First-principles data

Within DFT-r2SCAN, RbMg4PAs2 in P4/mmm (on the lattice of CsMg4PAs2) is found to have a compression modulus of 26 GPa.
Within PET-OMAD-S (machine-learned potential), Al₅Rh₂Mo in Cm is found to have a compression modulus of 154 GPa.